First-principles data

| compound | functional | remark | result |
|---|---|---|---|
| cubic YN(100) covered by cubic GaN(110) | r2SCAN+rVV10 with HSE06 band edges | - | valence band offset Ev(film) − Ev(substrate) -1.24 eV; conduction band offset Ec(film) − Ec(substrate) 0.70 eV |
| monolayer ZrSe3 on Os(10-10) | r2SCAN+rVV10 with HSE06 band edges | the sheet didn't stay whole; this method failed a lab check: a barrier's change between two contacts, against spectra | Schottky barrier to the conduction band 0.267 eV; Schottky barrier to the valence band 0.956 eV |